| crystal | case | theory | remark | result |
|---|---|---|---|---|
| the aqueous cleavage of the Si-O bond of Si(C(CH3)3)(OH)2-OSiH3 (a cluster model of a low-k film or a silane's monolayer) by HF | 3 further explicit waters, etchant at 1 mol/L, an alternative to the lowest path found, associative path | PBE0-D3(BJ)/SMD//B3LYP-D4 | this method missed its lab check | maximum Gibbs energy rise from the reactants or any minimum to a later transition state at 25 °C 87.0 kJ/mol |
| aqueous GeH2(SiH3)-SiH3 + HF reaction (Ge–Si cleavage, SiGe cluster model) | 1 M etchant, +4 explicit H2O, direct reaction, no adduct formed | PBE0-D3(BJ)/SMD//B3LYP-D4 | this method missed its lab check; ωB97M-V's barriers for Ge and SiGe are far above those from measured etch rates | maximum Gibbs energy rise from the reactants or any minimum to a later transition state at 25 °C 173.2 kJ/mol; log₁₀(k_TST/s⁻¹) per bond (25 °C, [etchant] = 1 M) -17.5 |